Simulation summary

- PtCoO2 (platinum cobaltate) (R-3m, no. 166), delafossite structure, in shear on (0001) along [0-110], other stresses relaxed: DFT (PBEsol) (remark: the same calculation in r2SCAN missed its lab check) ideal shear strength (first peak of the true stress) 32.0 GPa